Calculated properties

[a hydrogen-like model (on r2SCAN+rVV10's band mass)] monoclinic HgAg2GeSe3S (Cm), H interstitial (remark: a hydrogen-like estimate): energy separation between the deepest defect level and the nearest band edge = 0.01 eV, donor ionisation energy (E_C − E_D) = 0.01 eV
[r2SCAN+rVV10] tetragonal GaIn4As5 (I-4m2), (101) facet: E_surf = 0.80 J/m²
[r2SCAN meta-GGA] tetragonal PdLa5Te4 (I4/m): ρ = 6.55 g/cm3, ΔE vs. competing phases = 34 meV atom⁻¹, cohesive energy = 4.89 eV/atom, density of states at the Fermi energy = 0.80 per eV per atom
[r2SCAN meta-GGA] monoclinic BaVO6P (P2_1/c), (011) facet: E_surf = 0.59 J/m²
[r2SCAN meta-GGA] hexagonal ZrHfN2 (P6_3/mmc), (10-12) facet: E_vac − E_F = 3.56 eV
[r2SCAN meta-GGA] monoclinic Nb4RbO10 (C2/m): shear modulus = 20 GPa, elastic modulus = 49 GPa
[HSE06 hybrid DFT] orthorhombic VO2F (P2_12_12_1): theoretical smallest direct gap = 3.17 eV
[r2SCAN meta-GGA] rhombohedral Mg45Y12Lu (R3m): shear modulus = 23 GPa, elastic modulus = 59 GPa
[r2SCAN+rVV10] rhombohedral BiAgTe2 (R-3m): shear modulus = 21 GPa, elastic modulus = 57 GPa
[r2SCAN meta-GGA] tetragonal Pt4Ni7Te (P4/mmm): highest magnetic moment on any atom = 0.98 Bohr magnetons, saturation magnetic polarisation J_s = 0.37 T, absolute spin polarisation at the Fermi level = 41 %, FM stabilisation energy against the most favourable competing order = 88 meV per magnetic atom
[vdW-DF3-opt2] 3R-TaS2: ρ = 7.07 g/cm3, ΔE vs. competing phases = -3 meV atom⁻¹, density of states at the Fermi energy = 0.79 per eV per atom; vs lab value: TaS2 (hexagonal, P63/mmc): density 6.86 g/cm³
[r2SCAN meta-GGA] orthorhombic TaHfP2 (Pmmn), (001) facet: E_surf = 1.20 J/m²
[r2SCAN+rVV10, against HSE06's band edges] W2As3TeSe3 (P312), interstitial H: donor ionisation energy (E_C − E_D) = 0.51 eV, acceptor level above the VBM = 0.36 eV, energy separation between the deepest defect level and the nearest band edge = 0.36 eV, formation energy of interstitial H⁺ with the Fermi level at the valence band maximum = 0.97 eV
[r2SCAN meta-GGA] cubic Rh3La4 (I-43d): magnetic moment per atom = 0.00 Bohr magnetons per atom
[G0W0 from r2SCAN (with r2SCAN's spin-orbit coupling added)] monoclinic HgCd2O3HCl (C2/m): theoretical G0W0+SOC direct band gap = 3.07 eV, theoretical minimum direct gap minus fundamental gap from G0W0 with spin-orbit coupling = 0.00 eV
[r2SCAN meta-GGA] tetragonal Nb2N3 (P4_2/nmc): cell volume per atom = 10.3 A^3/atom